| Compound | System | Theory | Remark | Forward intrinsic coercive field (maximum-slope estimate from the switching path) [MV/cm] | Intrinsic coercive field from max. dE/dP along the path, backward switching [MV/cm] |
|---|---|---|---|---|---|
| cation-codoped polar orthorhombic Hf₀.₅Zr₀.₅O₂ containing Ge (6.25% of cation sites) and Ti (6.25% of cation sites) | σ = 0, one Hf₁₄Zr₁₄Ge₂Ti₂O₆₄ SQS supercell, coherent polarization reversal with polar/spacer layer exchange | PBEsol | the same calculation in r2SCAN+rVV10 missed its lab check; another path to the same state is lower; real films switch at far lower fields | 8.2 | 8.7 |